DFT results

| crystal | system | functional | remark | harmonic frequency [1/cm] |
|---|---|---|---|---|
| amorphous SiO$_{2}$ surface carrying 4.1 × 10¹⁴ OH/cm² | band of the symmetric C-H stretch of CH2 bonded to C and Si (one mode per cell) at the reacting site before the step O-H* + O-Si(nPr)Cl2* → (O)2Si(nPr)Cl* + HCl (earlier: Si(nPr)Cl3 binds at O-H and loses Cl as HCl), slab model with a cell area of 1.5 nm² | rev-vdW-DF2 | such values missed their lab check in r2SCAN+rVV10; one small patch, and a learned potential made the glass | 2915 |